Relaxed structures from a DFT study of a free-standing (101) film of 8 cation layers cut from polar orthorhombic (Pca21) HfO2; polar axis c, with 1 × (O replaced by NH) on each face per 36 Å² cell

They can include metastable forms, forms that only their symmetry keeps from distorting, and reference structures, such as a clean host or a free molecule. Many lattices were held, and may come from another functional. Learned potentials proposed many of the starting structures, and made any amorphous part.

A film (2 H, 16 Hf, 2 N and 30 O atoms), relaxed in r2SCAN+rVV10:
50
Lattice="5.0147 0 0 0 7.2581 0 0 0 28.9" pbc="T T F"
H 2.756 2.255 6.997
N 2.086 2.019 7.729
O 4.456 3.002 7.819
O 2.352 5.644 7.955
Hf 1.354 0.137 8.261
Hf 1.013 4.03 8.328
O 4.941 5.896 8.355
Hf 3.612 2.172 9.476
O 0.3 1.062 9.709
O 2.659 0.196 9.787
O 2.397 3.858 9.81
Hf 3.604 5.567 9.845
O 4.929 3.886 10.18
O 4.696 6.388 11.402
O 2.742 2.049 11.477
Hf 1.305 0.341 11.577
O 2.32 5.587 11.613
Hf 1.397 3.673 11.772
O 0.316 2 12.294
O 2.366 0.226 13.309
O 0.316 4.539 13.29
Hf 3.691 5.714 13.294
O 2.696 3.692 13.445
Hf 3.703 1.834 13.573
O 4.797 0.061 14.007
O 4.743 2.641 15.142
O 2.701 5.631 15.086
Hf 1.357 3.838 15.161
O 2.379 1.791 15.279
Hf 1.351 7.221 15.384
O 0.314 5.453 15.947
O 2.451 3.735 16.841
O 0.281 0.743 16.941
Hf 3.69 1.99 17.021
O 2.676 7.177 17.118
Hf 3.702 5.316 17.23
O 4.781 3.578 17.803
Hf 1.307 0.032 18.752
O 2.62 1.881 18.796
O 2.291 5.233 18.918
O 4.629 6.166 18.888
Hf 1.245 3.476 19.337
O 0.189 1.618 19.577
O 2.217 7.23 20.502
Hf 3.65 5.52 20.649
Hf 3.578 1.455 20.721
O 0.155 4.274 20.719
N 2.655 3.349 21.131
O 4.34 7.092 21.661
H 1.999 3.477 21.903
